Computed values

## gas-phase Nb(N(CH3)2)5·CH3 complex preceding the abstraction that gives Nb(CH3NCH2)(N(CH3)2)4 and CH4, spin doublet
PBE0-D3(BJ)//ωB97X-D3(BJ) results
remark: not checked against measurements
ΔH_298 with respect to the isolated reactants: -4.3 kJ mol⁻¹

## amorphous In-Ga-O with In:Ga = 2:1, O atom (neighbours In at 2.02 Å (which has 5 O), In at 2.04 Å (5 O), In at 2.14 Å (6 O)), defect-free quenched configuration #6, spectral broadening 1 eV, measured ZnO peak used as the energy calibration standard
r2SCAN with a full core hole results
remark: not checked against measurements; a learned potential made the glass
maximum cross-section σ_max of the 1st of 4 O K-edge absorption peaks: 0.86 Mb
O K-edge absorption cross section at the 2nd of 4 peaks: 0.78 Mb
absolute height of the 3rd of 4 oxygen K-edge absorption peaks: 0.85 Mb
O K-edge absorption cross section at the 4th of 4 peaks: 0.34 Mb

## MgO in Fm-3m, Ti on Mg's site next to a vacancy of O, charge -1, spin 3/2, about C4v symmetry, nucleus: Mg with 5 O at 2.12 to 2.13 Å, 3.92 Å from the atom with the most spin
PBEsol on HSE06 geometries results
remark: not a gapped ground state in this method
²⁵Mg nuclear quadrupole coupling constant: 1.36 MHz
site spin magnetisation (Voronoi-cell integration): -0.026 electrons

## F-covered monoclinic ZrO2(-111), 18.0 F atoms/nm², reaction Zr* + 4 F* + 4 SiBr4(g) → Zr vacancy + ZrBr4(g) + 4 SiFBr3(g) at a top Zr atom (originally bonded to 6 F; already out on the surface, 6.4 Å from its lattice site), reconstructed surface, 1.33 nm² cell
HSE06-D3(BJ)//r2SCAN+rVV10 results
remark: r2SCAN+rVV10 missed its lab check on which materials etch; the surface has many rebuilt forms, and lower ones may exist; the surface is metastable, as it has a lower form
energy of the overall reaction per atom removed: 1.25 eV

## gaseous W(vinyl)Cl5, name: pentachloro(vinyl)tungsten
G0W0@ωB97X-D3(BJ)//ωB97X-D3(BJ) results
remark: not checked against measurements
negative of the energy of occupied level 13 relative to vacuum, counted from the highest, degenerate levels grouped: 14.8 eV
negative of the energy of occupied level 14 relative to vacuum, counted from the highest, degenerate levels grouped: 15.2 eV
negative of the energy of occupied level 15 relative to vacuum, counted from the highest, degenerate levels grouped: 15.2 eV
negative of the energy of occupied level 16 relative to vacuum, counted from the highest, degenerate levels grouped: 16.2 eV
negative of the energy of occupied level 17 relative to vacuum, counted from the highest, degenerate levels grouped: 19.5 eV
negative of the energy of occupied level 18 relative to vacuum, counted from the highest, degenerate levels grouped: 24.5 eV

## Ge replacing Si near the interface of an amorphous SiO2 layer on amorphous InGaZnO4, site in the amorphous SiO2 film, 5.7 Å off interface 2, CN = 4 (O)
HSE06 results
remark: one site in one model; shallow levels aren't counted
stable defect charge from VBM to CBM of amorphous InGaZnO4: 0.00 e

## baddeleyite-type HfO2, substitutional Ba impurity at the Hf site neighboring a substitutional Zr impurity at the Hf site, charge -1, spin 1/2, about C1 symmetry, nucleus: O with 2 Hf at 2.00 to 2.07 Å, 1 O at 2.04 Å and 1 Ba at 2.45 Å, 2.04 Å from the atom with the most spin
HSE06 results
remark: this charge is never the stable one
integrated p spin density inside the atomic PAW sphere: 0.384 electrons

## amorphous oxide with a metal composition of In:Ga:Zn = 4:1:1, Zn atom (neighbours O at 1.98, 1.98, 2.03 and 2.05 Å; nearest metal Zn at 3.04 Å; 2.46 Å from the defect) at an O vacancy (charge +2; the missing O was bonded to 3 In and 2 Zn; nearest metals In at 2.3 Å, Zn at 2.5 Å, In at 2.5 Å, Zn at 2.5 Å and In at 2.6 Å)
HSE06 on r2SCAN geometries results
remark: such values missed their lab check; a learned potential made the glass; includes a lasting rearrangement of the glass
nuclear quadrupole coupling constant C_Q of ⁶⁷Zn: 17.4 MHz
quadrupole asymmetry parameter η: 0.66

## amorphous oxide with a metal composition of In:Ga:Zn = 3:1:1, In atom (neighbours O at 2.07, 2.08, 2.09 and 2.33 Å; nearest metal Ga at 2.94 Å; 2.96 Å from the defect) at an O vacancy holding one H (charge 0; as H on metal; the missing O was bonded to 1 In and 3 Zn; nearest metals Zn at 2.0 Å, Zn at 2.0 Å, In at 2.2 Å, Zn at 2.8 Å and In at 3.0 Å)
LAK on r2SCAN geometries results
remark: not checked against measurements; a learned potential made the glass; it may ionize in a larger cell; the isotropic part lacks core polarization; this form is never the stable one in HSE06
isotropic hyperfine constant A_iso of ¹¹⁵In: 2124 MHz
¹¹⁵In HFCC (smallest-magnitude principal component): 2071 MHz
intermediate-magnitude principal value of the ¹¹⁵In hyperfine tensor: 2077 MHz
largest-magnitude principal value of the ¹¹⁵In hyperfine tensor: 2224 MHz

## Hf0.5Zr0.5O2 in space group Pca2₁ (No. 29), biaxially strained (+3%) (101) film, single Hf16Zr16O64 SQS, coherent polarization reversal by exchange of the polar and nonpolar spacer layers
HSE06 on r2SCAN+rVV10 geometries results
remark: the band's highest image may be no saddle; another path to the same state is lower
calculated band-gap energy (at the transition state): 6.22 eV

## SiH3SiH2 on the Ru(0001) surface at a hexafluoroacetylacetonate precoverage of 1.3 nm⁻², 1.59 nm² cell, hfac: hexafluoroacetylacetonate
rev-vdW-DF2 results
remark: a bond is so stretched that an adsorbate may be little more than its pieces; an adsorbed state may be short-lived
total net Bader charge summed over the adsorbate atoms: 0.70 e
work function change upon adsorption, ΔΦ: -0.24 eV
top harmonic vibrational frequency of the adsorbed species: 2143 cm-1

## S substituting for O near the interface of amorphous HfO2 on single-layer WS2, site in the amorphous HfO2 film, 0.7 Å off interface 1, CN = 2 (Hf)
HSE06+D3(BJ) results
remark: one site in one model; a metastable level; not converged with the cell's size; this method missed its lab check; includes rebonding
mass-weighted atomic displacement on charge capture or emission, ΔQ (+2/+1): 20.4 amu^½ Å

## rutile SnO2 in P42/mnm, As on O's site
HSE06 results
remark: an unsure finite-size correction; the host's gap may be too narrow; not checked against measurements
transition level (5+/3+) above E_v: 1.93 eV

## single Zn adatom on the diamond(111)–H surface at full termination, one H per top C site
rev-vdW-DF2 results
remark: the same calculation in r2SCAN+rVV10 missed its lab check on barriers; a barrier under about 0.01 eV isn't resolved
hopping diffusion barrier E_hop along the lowest-barrier direction: 0.001 eV

## amorphous Ga-Zn-O with Ga:Zn = 1:5, O atom (bonded to 4 Zn; 3.04 Å from the defect) at an O vacancy (charge +2; the missing O was bonded to 4 Zn; nearest metals Zn at 2.1 Å, Zn at 2.4 Å, Zn at 2.6 Å, Zn at 3.0 Å and Ga at 3.2 Å)
HSE06 on r2SCAN geometries results
remark: such values missed their lab check; a learned potential made the glass; includes a lasting rearrangement of the glass; the sign means little, as η is near 1
nuclear quadrupole coupling constant C_Q of ¹⁷O: -2.89 MHz

## wurtzite GaN, substitutional Sn impurity at the Ga site neighboring the Ga vacancy, charge 0, spin 1, about Cs symmetry, nucleus: N with 3 Ga at 1.87 to 1.88 Å, 3.51 Å from the atom with the most spin
PBEsol on HSE06 geometries results
¹⁴N isotropic hyperfine coupling constant: 6.41 MHz
¹⁴N anisotropic hyperfine constant b (A∥ = a + 2b): 3.93 MHz
¹⁴N quadrupole coupling constant e²qQ/h: -0.97 MHz
site spin magnetisation (Voronoi-cell integration): 0.176 electrons

## individual H atom on the (110) surface of Ir
PBEsol results
nearest-neighbour distance to Ir at the saddle point for the most facile hop: 1.63 Å
transition-state height above the clean surface's topmost atom, for the lowest-barrier hop: 1.37 Å
Bader charge at the saddle point of the lowest-barrier hop: -0.08 e
absolute Hirshfeld spin moment of the adatom at the saddle point of the easiest hop: 0.00 μB

## amorphous In2O3, H atom (neighbours In at 1.90 Å (which has 5 O), In at 1.96 Å (4 O); nearest O at 2.46 and 2.52 Å) at interstitial H (charge -1; as H on metal; nearest metals In at 1.9 Å, In at 2.0 Å, In at 2.9 Å, In at 3.3 Å and In at 3.4 Å)
LAK on r2SCAN geometries results
remark: such values missed their lab check, which had only other elements; a learned potential made the glass; the structure isn't a minimum in HSE06; usually not the lowest form at this charge
quadrupolar coupling C_Q(²H): 0.039 MHz
quadrupole asymmetry parameter η: 0.60

## reaction Ni(CH2CHCH)* → Ni* + CH2CHCH* on Ni-terminated δ-Ni2Si(100) (axes b < a < c) precovered with 8.6 SiCl per nm², surface cell area 1.05 nm²
r2SCAN+rVV10//rev-vdW-DF2 results
remark: the same calculation in rev-vdW-DF2 missed its lab check on clean surfaces' barriers; the layer has a lower arrangement that the search missed; the barrier may be far too high, as the path may not begin at the reactant's lowest pose; the saddle has no imaginary mode on a rigid slab; the layer rearranges into a higher form than its reference, and a lower one may exist
transition-state energy relative to that on the clean surface, both referenced to the gas phase: 3.35 eV

## H-passivated Si(100)-2×1 (one H on every dimer atom) after an uptake of 5.1 HCl/nm², recoil ejection of Cl from the surface, outermost Cl atom with 1 Cl-Si bond to the surface, recoil along the outward surface normal, 1.18 nm² cell, 0 K
r2SCAN+rVV10 on r2SCAN geometries results
remark: the same calculation in r2SCAN missed its lab check on differences between elements' cohesive energies
E_removal (neutral Cl to infinite separation, unrelaxed): 4.56 eV

## perovskite SrTiO3 with 4 Ba for Sr in 8 formula units, one quasi-random cell, (111) film clamped to the lattice of SrRuO3, space group Cc, pseudocubic axes a ≤ b ≤ c
PBEsol results
remark: the same calculation in PBEsol on the r2SCAN+rVV10 structure missed its lab check; for one orientation of the dopants
optical dielectric constant along the a axis: 6.21
relative permittivity at optical frequencies for E ∥ b: 6.21
cc component of the high-frequency dielectric tensor ε_∞: 6.22

## H2* on CHC-precovered Rh(111), 4.0 CHC nm⁻², surface cell area 1.01 nm²
rev-vdW-DF2 results
remark: the surface itself rearranges; an adsorbed state may be short-lived
d(H_ads–Rh_surf), shortest: 1.70 Å
H–H bond distance in the adsorbate: 0.91 Å

## an O vacancy with added F near the interface of amorphous ZrO2 on amorphous Al2O3, 0.1 Å into the amorphous Al2O3 from interface 1
HISS results
remark: one site in one model; not checked against measurements
E_bind of F (isolated-atom reference, positive = stable against loss of the atom), same charge +1 with and without the atom: 7.31 eV
E_bind of F (isolated-atom reference, positive = stable against loss of the atom), same charge 0 with and without the atom: 6.21 eV
E_bind of F (isolated-atom reference, positive = stable against loss of the atom), same charge -1 with and without the atom: 5.60 eV
binding energy with respect to atomic F (positive = exothermic binding) at E_F = E_C of amorphous ZrO2: 5.64 eV

## amorphous SiO2 with a surface OH concentration of 4.1 × 10¹⁴ cm⁻², etch step (*O)2Si(OH)2 + HF(g) + NH3(g) → (*O)2SiF(OH) + H2O(g) + NH3(g) (HF replacing OH, with NH3 as the proton's relay), Si site with initial Si–O bond lengths of 1.60, 1.63, 1.64 and 1.64 Å, cell area 1.45 nm²
RPBE//r2SCAN+rVV10 results
remark: not checked against measurements; a proton is already shared or passed in the adsorbed state; one patch of a glass that a learned potential made; one site of one small amorphous model; the surface is metastable, as it has a lower form
E_coads of both molecules before reaction (negative if bound): -1.20 eV

## 6-cation-layer unsupported (101) slab of anatase TiO2 (space group I41/amd), 2 In_Ti and 1 V_O in a bare 2×1 cell of 39 Å², dopants in the first subsurface cation layer
r2SCAN+rVV10 results
remark: not checked against measurements
mean change on doping in the bond vectors of cation layer 1, counted from the face near the dopants: 0.35 Å
mean change on doping in the bond vectors of cation layer 2, counted from the face near the dopants: 0.47 Å
mean change on doping in the bond vectors of cation layer 3, counted from the face near the dopants: 0.11 Å
mean change on doping in the bond vectors of cation layer 4, counted from the face near the dopants: 0.05 Å
mean change on doping in the bond vectors of cation layer 5, counted from the face near the dopants: 0.02 Å
mean change on doping in the bond vectors of cation layer 6, counted from the face near the dopants: 0.01 Å

## amorphous Ga-Zn-O with Ga:Zn = 2:1, Ga atom (bonded to 4 O at 1.81 to 1.87 Å), pristine structure from quench run 8
r2SCAN with semicore states results
remark: such values missed their lab check; a learned potential made the glass; the sign means little, as η is near 1
NQCC C_Q for Ga-71: 12.6 MHz

## zinc-blende ZnS(110) with one H2S per top-layer Zn, one third dissociated to SH + H, Zn atom (in C2H5Zn; bonded to C, and to 3 S of the surface) of the adsorbed product of the step S-H* + ZnEt2 → S-ZnEt* + C2H6, surface concentration Γ = 0.82 nm⁻²
r2SCAN ΔSCF on r2SCAN+rVV10 geometries results
remark: not checked against measurements; the surface is metastable, as it has a lower form; the product may have lower forms
Zn 2p3/2 BE shift referenced to Zn bonded to 2 C in the free diethylzinc molecule: -2.51 eV
initial-state part of the Zn 2p3/2 shift (relative to Zn bonded to 2 C in gaseous ZnEt2): -0.78 eV
final-state (screening) part of the Zn 2p3/2 shift (relative to Zn bonded to 2 C in gaseous ZnEt2): -1.73 eV

## cubic AuAl2 in Fm-3m, substitutional Co impurity at the Au site
RPBE on r2SCAN geometries results
remark: not checked against measurements
heat of solution of cobalt (references: bulk Co and bulk Au): 0.10 eV

## near-interface arsenic dangling bond (backed by two gallium atoms and one aluminum atom) in a stack of Al2O3 on arsenic-terminated GaAs(001), 1.0 Å into the GaAs from interface 2, the lower As-terminated (001) face of GaAs against Al2O3, total charge -1, reaction: As-H + H in a bond of the channel → bare As + H2
r2SCAN + harmonic transition-state theory results
remark: one path at one site in one model; a route with other bond changes is lower; the bonds that change differ from those named; only H's modes are counted; no tunnelling; not checked against measurements
forward-rate isotope ratio, H over D, at T = 125 °C: 2.5
forward-rate isotope ratio, H over D, at T = 400 °C: 1.9
k_r,H/k_r,D at 125 °C: 3.7
k_r,H/k_r,D at 400 °C: 2.6

## amorphous oxide with a metal composition of In:Ga:Zn = 1:4:1, In atom (bonded to 5 O; 3.35 Å from the defect) at an O vacancy (charge 0; the missing O was bonded to 2 Ga and 1 Zn; nearest metals Ga at 1.6 Å, Zn at 1.7 Å, Ga at 2.2 Å, Ga at 2.6 Å and In at 3.3 Å)
LAK on r2SCAN geometries results
remark: such values missed their lab check, which had only other elements; a learned potential made the glass; the sign means little, as η is near 1
¹¹⁵In NQCC (C_Q): 176 MHz

## amorphous oxide with a metal composition of In:Ga:Zn = 1:3:2, Zn atom (bonded to 4 O; 2.42 Å from the defect) at interstitial H (charge -1; as a hydroxyl; nearest metals Zn at 2.3 Å, Zn at 2.4 Å, Ga at 2.6 Å, In at 2.6 Å and In at 3.0 Å)
HSE06 on r2SCAN geometries results
remark: such values missed their lab check; a learned potential made the glass; metals trap two of the electrons, and in HSE06 such forms are almost never as stable as charge +1
nuclear quadrupole coupling constant C_Q of ⁶⁷Zn: -34.7 MHz

## reaction Mo(PhMe)2* → Mo(PhMe)* + PhMe* on Mo(110) precovered with 9.1 O per nm², surface cell area 1.75 nm²
harmonic transition-state theory on r2SCAN+rVV10//rev-vdW-DF2 results
remark: the same calculation in rev-vdW-DF2 missed its lab check on clean surfaces' barriers; includes a transfer of charge that depends on the cell, and is probably overstated; the barrier may be too high, as the path starts above the reactants' lowest state; the path may rise further; only an estimate, as no saddle converged; may be too fast, as any rise to the separated fragments isn't counted
log10(k_1/s⁻¹), forward step, T = 200 °C: -3.2
log10(k_1/s⁻¹), forward step, T = 300 °C: -0.6
log10(k_1/s⁻¹), forward step, T = 400 °C: 1.2